Formula  Space group  System  Method  Magnetization M [μB per atom]  experimental value
tetragonal Co4TiGe3  I4/mmm, tetragonal  -1.2% biaxial strain parallel to (001)  DFT-r2SCAN  0.5  -
cubic RuSrBa2O6  Fm-3m, cubic  -  PBEsol+SOC  0.2  -
trigonal In3Ir2Co  P-3m1, trigonal  -  DFT-r2SCAN  0.2  -
TiCoSn  P-62m  -  DFT-PBEsol  0.1  TiCoSn (C1_b half-Heusler, F-43m): saturation moment per atom 0.119 μB
monoclinic Hg2Mn2MgTe5  Cm, monoclinic  moments aligned ferromagnetically  DFT-r2SCAN  1.0  -
triclinic FeCuBr2I2  P1, triclinic  -  DFT-r2SCAN  0.0  -
tetragonal FeBa2O5  I4mm, tetragonal  FM configuration  SCAN+rVV10  0.3  -
rhombohedral FeRh4  R-3m, rhombohedral  -  rMS-RPBEl  0.6  -